formula; case; theory; remark; result
aqueous cleavage of the Si-Sb bond of SiH2(OH)-SbH2 (a cluster model of antimony-doped silicon) by HF; extra explicit waters: 3, etchant: 1 M, mechanism: associative; DLPNO-CCSD(T)/CBS//B3LYP-D4 plus ωB97M-V/SMD solvation; this method missed its lab check; "Gibbs energy barrier at 25 °C (largest rise from the reactants or any minimum reached first) 70.6 kJ/mol; log10 of the Eyring rate per bond in s⁻¹ (25 °C, 1 mol/L of etchant) 0.4"
aqueous cleavage of the Si-Ge bond of Si(OSiH3)3-GeH3 (a cluster model of SiGe under its native oxide) by water; +3 explicit H2O, pure H2O, associative; PBE0-D3(BJ)/SMD//B3LYP-D4; "this method missed its lab check; ωB97M-V's barriers for Ge and SiGe are far above those from measured etch rates"; "Gibbs energy barrier at 25 °C (largest rise from the reactants or any minimum reached first) 94.9 kJ/mol; log10 of the Eyring rate per bond in s⁻¹ (25 °C, in pure water) -3.8"
Si-Cl hydrolysis of Si(SiH3)3-Cl by H2O (halogen-etched Si cluster model, aqueous); +3 explicit H2O, pure H2O, associative; LC-ωPBE-D3(BJ)/SMD//B3LYP-D4; this method missed its lab check; "Gibbs energy barrier at 25 °C (largest rise from the reactants or any minimum reached first) 26.0 kJ/mol; log10 of the Eyring rate per bond in s⁻¹ (25 °C, in pure water) 8.2"
neutral Y–O bond hydrolysis in YCl2(H2O)–OY(OH)2(H2O) (Y2O3 cluster model) in water; +3 explicit H2O, pure H2O, hydrolysis; ωB97M-V/C-PCM//B3LYP-D4; "this method missed its lab check; the metal has fewer neighbors than in many solids, so may react far more easily than its film; the metal may hold too few waters; ωB97M-V's barriers on metals are below measured ones; forms with a further bridge, which can be much lower, were left out"; "Gibbs energy barrier at 25 °C (largest rise from the reactants or any minimum reached first) 36.8 kJ/mol; log10 of the Eyring rate per bond in s⁻¹ (25 °C, in pure water) 6.4"
Sn–O bond cleavage by F⁻ in the tin silicate cluster model Sn(OH)3-OSi(OH)3 in aqueous solution; with 3 extra explicit water molecules and 1 M etchant, route where the new group first attaches to the metal; PBE0-D3(BJ)/SMD//B3LYP-D4; "this method missed its lab check; the metal has fewer neighbors than in many solids, so may react far more easily than its film; the metal may hold too few waters; ωB97M-V's barriers on metals are below measured ones; forms with a further bridge, which can be much lower, were left out"; "Gibbs energy barrier at 25 °C (largest rise from the reactants or any minimum reached first) 29.2 kJ/mol; log10 of the Eyring rate per bond in s⁻¹ (25 °C, 1 mol/L of etchant) 7.7"
the aqueous cleavage of the Si-O bond of Si(OSiH3)(OH)2-OSiH3 (a cluster model of SiO2) by water (helped by F⁻); 3 further explicit waters, etchant at 1 mol/L, associative path; ωB97M-V/C-PCM//B3LYP-D4; this method missed its lab check; "Gibbs energy barrier at 25 °C (largest rise from the reactants or any minimum reached first) 68.5 kJ/mol; log10 of the Eyring rate per bond in s⁻¹ (25 °C, 1 mol/L of etchant) 0.8"
the aqueous cleavage of the Ge-Si bond of Ge(GeH3)(SiH3)(OH)-SiH3 (a cluster model of SiGe) by OH⁻; 3 further explicit waters, etchant at 1 mol/L, an alternative to the lowest path found, direct path with no adduct; r2SCAN-D4/SMD//B3LYP-D4; "this method missed its lab check; rough, as a constrained structure stands in for a saddle; ωB97M-V's barriers for Ge and SiGe are far above those from measured etch rates"; Gibbs energy barrier at 25 °C (largest rise from the reactants or any minimum reached first) 92.7 kJ/mol
aqueous Si–Br bond cleavage in SiH3-Br by H2O with the assistance of HF; extra explicit waters: 3, etchant: 1 M, mechanism: associative; ωB97M-V/SMD//B3LYP-D4; "this method missed its lab check; rough, as its top isn't a saddle"; "Gibbs energy barrier at 25 °C (largest rise from the reactants or any minimum reached first, even off the path) 40.9 kJ/mol; log10 of the Eyring rate per bond in s⁻¹ (25 °C, 1 mol/L of etchant) 5.6; log10 of the second-order Eyring rate constant per bond in L mol⁻¹ s⁻¹ (25 °C, dilute limit) 7.5"
etch reaction of Si(SiH3)2(OH)-SiH3 with NH4⁺/F⁻ (silicon cluster model, Si-Si bond breaking, aqueous); with 3 additional explicit waters, etchant as a preformed complex at 1 M, direct adduct-free alternative to the lowest pathway located; r2SCAN-D4/SMD//B3LYP-D4; "this method missed its lab check; rough, as a constrained structure stands in for a saddle"; Gibbs energy barrier at 25 °C (largest rise from the reactants or any minimum reached first) 84.4 kJ/mol
aqueous cleavage of the Si-N bond of Si(NH2)3-N(SiH3)2 (a cluster model of silicon nitride) by acetic acid; extra explicit waters: 3, etchant: 1 M, mechanism: associative; PBE0-D3(BJ)/SMD//B3LYP-D4; "this method missed its lab check; probably overstates the barrier, as another protonated group would leave first; ωB97M-V's Si-N barriers are far below those from measured etch rates"; "Gibbs energy barrier at 25 °C (largest rise from the reactants or any minimum reached first) 108.2 kJ/mol; log10 of the Eyring rate per bond in s⁻¹ (25 °C, 1 mol/L of etchant) -6.2"
aqueous Al(OH)2(H2O)-NHAl(OH)2(H2O) + Cl⁻ reaction (Al–N cleavage, AlN cluster model); with 3 extra explicit water molecules and 1 M etchant, route where the new group first attaches to the metal; ωB97M-V/SMD//B3LYP-D4; "this method missed its lab check; the metal has fewer neighbors than in many solids, so may react far more easily than its film; the metal may hold too few waters; ωB97M-V's barriers on metals are below measured ones; forms with a further bridge, which can be much lower, were left out"; "Gibbs energy barrier at 25 °C (largest rise from the reactants or any minimum reached first) 53.3 kJ/mol; log10 of the Eyring rate per bond in s⁻¹ (25 °C, 1 mol/L of etchant) 3.5"
aqueous cleavage of the Si-H bond of Si(SiH3)(CH3)(OH)-H (a cluster model of silicon with carbon) by HF2⁻; extra explicit waters: 3, etchant: 1 M, mechanism: associative; ωB97M-V/C-PCM//B3LYP-D4; this method missed its lab check; "Gibbs energy barrier at 25 °C (largest rise from the reactants or any minimum reached first) 64.9 kJ/mol; log10 of the Eyring rate per bond in s⁻¹ (25 °C, 1 mol/L of etchant) 1.4"
HO2⁻-induced Ta–O scission in TaO(OH)2-OTaO(OH)2 (a cluster mimicking Ta2O5) in aqueous medium via a pathway that preserves the reagent's O–O bond; pathway other than the lowest located, new ligand first coordinates at the metal center, 3 additional waters treated explicitly, 1 molar etchant; LC-ωPBE-D3(BJ)/SMD//B3LYP-D4; "this method missed its lab check; rough, as a constrained structure stands in for a saddle; the metal has fewer neighbors than in many solids, so may react far more easily than its film; the metal may hold too few waters; ωB97M-V's barriers on metals are below measured ones; forms with a further bridge, which can be much lower, were left out"; Gibbs energy barrier at 25 °C (largest rise from the reactants or any minimum reached first) 63.1 kJ/mol
reaction in which H3PO4 cleaves the Si–O bond of the borosilicate glass model fragment Si(OH)3-OB(OH)2 in an aqueous medium; extra explicit waters: 3, etchant: 1 M, mechanism: associative; ωB97M-V/SMD//B3LYP-D4; this method missed its lab check; "Gibbs energy barrier at 25 °C (largest rise from the reactants or any minimum reached first) 62.3 kJ/mol; log10 of the Eyring rate per bond in s⁻¹ (25 °C, 1 mol/L of etchant) 1.9; log10 of the second-order Eyring rate constant per bond in L mol⁻¹ s⁻¹ (25 °C, dilute limit) 1.9"
H2O2-mediated oxidation of the SiGe model compound Si(GeH3)(SiH3)(OH)–H at the Si–H bond in water; reactants plus 3 explicit H2O, etchant conc. 1 M, multistep oxidative route; ωB97M-V/SMD//B3LYP-D4; this method missed its lab check; "Gibbs energy barrier at 25 °C (largest rise from the reactants or any minimum reached first) 126.7 kJ/mol; log10 of the Eyring rate per bond in s⁻¹ (25 °C, 1 mol/L of etchant) -9.4; log10 of the second-order Eyring rate constant per bond in L mol⁻¹ s⁻¹ (25 °C, dilute limit) -9.4"
water-induced Ge–Ge bond scission in the GeH(GeH3)F-GeH3 cluster model of germanium in aqueous solution; +3 explicit H2O, pure H2O, associative; r2SCAN-D4/SMD//B3LYP-D4; "this method missed its lab check; ωB97M-V's barriers for Ge and SiGe are far above those from measured etch rates"; "Gibbs energy barrier at 25 °C (largest rise from the reactants or any minimum reached first) 130.2 kJ/mol; log10 of the Eyring rate per bond in s⁻¹ (25 °C, in pure water) -10.0"
Sn–O bond cleavage in Sn(OH)2F-OSn(OH)3 (a cluster model of SnO2) by OH⁻ in aqueous solution; 1 M etchant, +3 explicit H2O, hydrolytic cleavage; ωB97M-V/C-PCM//B3LYP-D4; "this method missed its lab check; the metal has fewer neighbors than in many solids, so may react far more easily than its film; the metal may hold too few waters; ωB97M-V's barriers on metals are below measured ones; forms with a further bridge, which can be much lower, were left out"; "Gibbs energy barrier at 25 °C (largest rise from the reactants or any minimum reached first) 46.5 kJ/mol; log10 of the Eyring rate per bond in s⁻¹ (25 °C, 1 mol/L of etchant) 4.6"
Al–O bond-breaking step in the wet etching of Al2O3 (modeled by the Al(OH)2(H2O)-OAl(OH)2(H2O) cluster) by CH3COOH(aq); with 3 extra explicit water molecules and 1 M etchant, route where the new group first attaches to the metal; r2SCAN-D4/SMD//B3LYP-D4; "this method missed its lab check; the metal has fewer neighbors than in many solids, so may react far more easily than its film; the metal may hold too few waters; ωB97M-V's barriers on metals are below measured ones; forms with a further bridge, which can be much lower, were left out"; "Gibbs energy barrier at 25 °C (largest rise from the reactants or any minimum reached first) 52.2 kJ/mol; log10 of the Eyring rate per bond in s⁻¹ (25 °C, 1 mol/L of etchant) 3.6"
B-O bond-breaking reaction in wet etching of borosilicate glass (modeled as a B(OH)F-OSi(OH)3 cluster) by aqueous OH⁻; 3 additional explicit waters, etchant concentration 1 mol/L, associative mechanism, alternative to the lowest-energy path located; ωB97M-V/C-PCM//B3LYP-D4; this method missed its lab check; Gibbs energy barrier at 25 °C (largest rise from the reactants or any minimum reached first) 78.8 kJ/mol
the aqueous cleavage of the Si-N bond of Si(NH2)2(OH)-NHSiH3 (a cluster model of silicon nitride) by OH⁻; no further explicit waters, etchant at 1 mol/L, associative path; LC-ωPBE-D3(BJ)/SMD//B3LYP-D4; "this method missed its lab check; with so few waters the separated reactants lie too high, so the etchant seems too reactive; ωB97M-V's Si-N barriers are far below those from measured etch rates"; "Gibbs energy barrier at 25 °C (largest rise from the reactants or any minimum reached first) 77.6 kJ/mol; log10 of the Eyring rate per bond in s⁻¹ (25 °C, 1 mol/L of etchant) -0.8"
the aqueous cleavage of the Si-N bond of Si(SiH3)(NH2)2-NHSiH3 (a cluster model of silicon-rich nitride) by water (helped by H3PO4); 3 further explicit waters, etchant at 1 mol/L, a second alternative to the lowest path found, associative path; ωB97M-V/C-PCM//B3LYP-D4; "this method missed its lab check; ωB97M-V's Si-N barriers are far below those from measured etch rates"; Gibbs energy barrier at 25 °C (largest rise from the reactants or any minimum reached first) 76.1 kJ/mol
aqueous oxidation of the Si-Si bond of Si(OH)3-SiH2BH3⁻ (a cluster model of boron-doped silicon) by H2O2; microsolvated by 3 additional waters, etchant at 1 mol L⁻¹, alternative to the lowest-energy path found, oxidation in a single step; r2SCAN-D4/SMD//B3LYP-D4; this method missed its lab check; Gibbs energy barrier at 25 °C (largest rise from the reactants or any minimum reached first) 65.2 kJ/mol
Si–C bond-breaking reaction of Si(CH2SiH3)2(OH)-CH2SiH3 (a cluster modeling SiC or SiCO) with F⁻ in water; extra explicit waters: 3, etchant: 1 M, mechanism: associative; PBE0-D3(BJ)/SMD//B3LYP-D4; this method missed its lab check; "Gibbs energy barrier at 25 °C (largest rise from the reactants or any minimum reached first) 150.2 kJ/mol; log10 of the Eyring rate per bond in s⁻¹ (25 °C, 1 mol/L of etchant) -13.5"
reaction in water of the H2PO4⁻ anion with the silicon nitride model compound SiF3-N(SiH3)2 to break the Si–N bond; 3 additional explicit water molecules, 1 M etchant, associative mechanism, second alternative to the lowest pathway found; ωB97M-V/SMD//B3LYP-D4; "this method missed its lab check; ωB97M-V's Si-N barriers are far below those from measured etch rates"; Gibbs energy barrier at 25 °C (largest rise from the reactants or any minimum reached first) 50.5 kJ/mol